Mg4HfSiO8 [C2/m] (+1% uniaxial strain along [010]) was studied in PET-OMAD-S (machine-learned potential), where its E_strain equals 0.542 meV per atom and its uniaxial stress (tension positive) equals 1.613 GPa.
Within DFT-LDA, SnGa2O4 [Ama2] (+4.5% shear strain between [001] and [100]) is found to have an E_strain of 3.403 meV per atom and a shear stress σs of 1.681 GPa.
Within PET-OMat-S (machine-learned potential), ordered Mg₀.₇₅Zn₀.₂₅S [C2/m, no. 12] (ε_biax = -1.2% in the (010) plane) is found to have an E_strain of 2.620 meV per atom and a direction-averaged in-plane stress σip (positive for tension) of -1.987 GPa.
YAgCs₂Cl₆ [Fm3̄m, no. 225] (under uniaxial strain of +4.5% in the [001] direction, other dimensions fixed) was studied in PET-MAD-S 1.6 (machine-learned potential), where its E_strain equals 6.992 meV per atom and its uniaxial stress (tension positive) equals 1.421 GPa.